Computed values

According to GGA-PBEsol, AgCuF6 (P312) (+1.2% shear strain between [11-20] and [1-100]) has a lowest optical phonon at the zone centre (negative if imaginary) of 132.1 cm⁻¹.